Calculated properties

Al3Sc in Pm-3m, Mg on Al's site at the antiphase boundary on (111), with a shift of 1/2[1-10] / r2SCAN (VASP) / net atomic charge of Mg from Bader analysis, site nearest the fault plane 1.4 e / closest magnesium–aluminum contact at the position nearest the plane of the fault 2.852 Å / Mg off-site displacement (site nearest the fault plane) 0.02 Å / Bader charge of Mg far from the fault 1.4 e / d$_{min}$(Mg–Al) far from the fault 2.902 Å / Mg off-site displacement (far from the fault plane) 0.00 Å
MgO in Fm-3m, N on O's site next to interstitial H, charge 0, atom: Mg with 1 H at 1.86 Å, 5 O at 2.02 to 2.16 Å and 1 N at 2.21 Å, 1.9 Å from the defect / r²SCAN / ground-state Bader charge of Mg 1.66 e / change in Mg Bader charge relative to the perfect crystal -0.01 e
one Mg atom on free-standing graphene with a Stone-Wales defect, where it lands / r2SCAN+rVV10 / Mg Bader charge 0.96 e / Hirshfeld moment on Mg 0.77 Bohr magnetons / net magnetic moment (spin) 0 Bohr magnetons / minimum Mg–C distance 2.43 Å